Ta$_3$Ru$_4$Cu [Pmmm] / PBEsol / lattice constant a: 3.247 Å / lattice constant b: 4.261 Å / lattice constant c: 8.559 Å / density: 14.17 g/cm³ / mean distance to the nearest neighbour: 2.621 Å
BaSiO$_3$ [Pm-3m], on the lattice of SrSiO3 / MS2 / mean electron mass: 0.30 m_e
Ti2TaAl3 [Cmmm], -1.2% uniaxial strain along [100] / r2SCAN / lattice constant a: 3.939 Å / lattice constant b: 12.00 Å / lattice constant c: 4.089 Å / density: 6.147 g/cm³ / mean distance to the nearest neighbour: 2.800 Å / shortest distance from Ta to its first shell of neighbours: 2.801 Å
ordered Zr$_{0.5}$Ti$_{2.5}$GaO [Amm2] / r2SCAN / density: 5.950 g/cm³ / mean distance to the nearest neighbour: 2.230 Å / lattice constant a: 8.421 Å / lattice constant b: 3.166 Å / lattice constant c: 10.51 Å / mean distance from the Ti site to its 2 nearest neighbours: 2.115 Å
PdFe2Te4 [C2/m] / PET-OMat-S (machine-learned potential) / lowest optical phonon at the zone centre (negative if imaginary): 65.59 cm⁻¹
Ni5Cu [P-6m2], -1.5% biaxial strain in the (0001) plane / HSE06 / computed band gap: 0.00 eV
ordered HfTe$_{0.5}$Se$_{0.5}$ [P-6m2] / PBEsol / energy of formation: -0.92 eV/atom
ZnCd3TeSe3 [R3m] / LDA / computed band gap: 0.49 eV
ZrAu$_3$ [Pmmn], +3% biaxial strain in the (010) plane, other dimensions held / PBEsol / density of states within about 0.2 eV of the Fermi level: 0.533 states/eV per atom / energy relative to the unstrained cell: 35.03 meV/atom / mean in-plane stress, positive in tension: 9.720 GPa
Sr3CuRuO6 [C2/c] / PET-OMat-S (machine-learned potential) (remark: without LO-TO splitting) / top optical phonon: 604 cm-1
ZnAl$_2$SnO$_6$ [R3], R3 order with 77% unlike pairs / SevenNet-l3i5 (machine-learned potential) / bulk modulus: 185 GPa
AgCuIn [I4/mmm] / LDA / density of states within about 0.2 eV of the Fermi level: 0.390 states/eV per atom